DFT results

- single In atom on freestanding pristine monolayer 1H-MoSe₂, adsorption minimum, periodically repeated 81-atom sheet: r2SCAN+rVV10 (remark: the spin state depends on the k-mesh) HOMO level, with the atom-side vacuum level as zero -3.78 eV, absolute LUMO level on the vacuum scale, atom side -3.66 eV
- amorphous WO3 with 4.1 OH per nm² (a model of tungsten's native oxide), reaction O-H* + Ru(tmm)(CO)3 → O-Ru(CO)3(tmm·H)* (Ru(tmm)(CO)3 = tricarbonyl(trimethylenemethane)ruthenium) at a full inhibitor layer of butylphosphonic acid (bound by BuPO3H2 + OH* → PC4H10O3* + H2O; 1.4 per nm²), 1.46 nm² cell: optB88-vdW//r2SCAN+rVV10 (remark: not checked against measurements; one patch of a glass that a learned potential made) transition-state energy relative to the separated reactants -0.19 eV, transition-state energy relative to the adsorbed state 0.77 eV, shift of the transition-state energy by the inhibitor, inhibited less uninhibited surface, each at its best site -0.31 eV, reaction energy with the products still adsorbed, referenced to the separated reactants -1.15 eV
- Ru_Al defect 4.1 Å beneath the Al/Co-terminated (110) surface of CoAl: rev-vdW-DF2 (remark: this method missed its lab check on pure metals; magnetic, but relaxed without spin) substitutional formation energy E_form (Ru supplied by solid ruthenium, Al removed to solid aluminum) 2.63 eV
- reactant complex for the gas-phase reaction of Si(OCH₃)₃(CH₂CH₂CH₃) with Si(OH)₂(OSiH₃)₂ to give Si(OCH₃)₂(CH₂CH₂CH₃)(OSi(OH)(OSiH₃)₂) and CH₃OH, singlet; second reactant: a molecular model of a geminal silanol; surface modeled: silica: PBE0-D3(BJ)//ωB97X-D3(BJ) (remark: not checked against measurements) relative enthalpy at 298 K (vs. separated reactants) -49.9 kJ/mol
- amorphous SiO₂ film surface with an areal OH density of 4.1/nm², reaction O-H* + MoO2Cl2 → O-MoO2Cl* + HCl at a full inhibitor layer of 1,3-diisopropylimidazol-2-ylidene (bound by IiPr + H* → C9H17N2*; 0.7 per nm²), 1.45 nm² periodic slab model: r2SCAN+rVV10 (remark: not checked against measurements; from a constrained structure, not a true saddle; one patch of a glass that a learned potential made; the slab has a lower form) transition-state energy relative to the separated reactants -0.70 eV, transition-state energy relative to the adsorbed state 0.94 eV
- Σ7 (321)[-111] symmetric tilt grain boundary in fcc Au, tensile test perpendicular to the GB plane at 0 K with fixed in-plane lattice parameters, 44-site bicrystal 5.1 Å wide at its narrowest, GBs 12 Å apart, E_cut = 450 eV: PBEsol (remark: not checked against measurements; usually a few % past an instability) ideal tensile strength (ITS, max. normal stress) 12.8 GPa
- gas-phase dissociation MoO(NMe2)⁻ → MoO + NMe2⁻: ωB97M-V//ωB97X-D3(BJ) (remark: not checked against measurements) ΔE_diss(0 K) 3.95 eV
- MeCHO adsorbed on Si0.5Ge0.5(100)-(2×1), with one H on each dimer atom, molecular adsorption, coverage 0.82 nm⁻²: rev-vdW-DF2//r2SCAN+rVV10 (remark: not checked against measurements; one random arrangement of the alloy; at best metastable, as a reacted form is lower in r2SCAN+rVV10) energy of adsorption, negative when adsorption is favorable -0.28 eV
- germanium (Ge) (Fd3̄m, #227), brittle cleavage on a (111) plane containing an interstitial hydrogen layer, H areal density 14.31 nm⁻², i.e. 2 per 2D primitive cell, uncharged cell, interlayer spacing 2.46 Å at the cut: r2SCAN (remark: the guests by themselves already part the crystal) unrelaxed separation energy at an opening displacement of 0.25 Å -0.007 J m⁻², unrelaxed separation energy at an opening displacement of 0.45 Å -0.007 J m⁻², unrelaxed separation energy at an opening displacement of 0.65 Å -0.007 J m⁻², unrelaxed separation energy at an opening displacement of 0.9 Å -0.005 J m⁻², unrelaxed separation energy at an opening displacement of 1.08 Å -0.004 J m⁻², unrelaxed separation energy at an opening displacement of 1.4 Å -0.003 J m⁻²
- isolated neutral Zn–Zr atom pair, lowest state found, E(AB) − E(A) − E(B): scalar-relativistic r2SCAN (remark: not checked against measurements) potential energy of interaction with the atoms 0.7 Å apart 571.3 eV, potential energy of interaction with the atoms 0.8 Å apart 331.1 eV, potential energy of interaction with the atoms 0.9 Å apart 202.5 eV
- amorphous In-Ga-Zn-O (In:Ga:Zn = 1:3:6), Zn atom (neighbours O at 1.94, 1.94 and 1.97 Å; nearest metal Ga at 2.62 Å; 5.56 Å from the defect) at an O vacancy holding one H (charge 0; as H on metal; the missing O was bonded to 2 Ga and 2 Zn; nearest metals Zn at 1.8 Å, Zn at 2.2 Å, Ga at 2.7 Å, Ga at 3.1 Å and Ga at 3.4 Å): HSE06 on r2SCAN geometries (remark: a learned potential made the glass; this form is never the stable one in HSE06) site-projected s spin magnetisation (PAW sphere) 0.030 electrons, n_p↑ − n_p↓ within the atomic PAW sphere 0.032 electrons, net spin of d character in the atom's projector augmented-wave sphere 0.024 electrons
- C₂H₄* → CH₂CH* + H* on Ru(101̄5): RPBE//rev-vdW-DF2 (remark: not checked against measurements) Δ_rE for separately adsorbed species 0.31 eV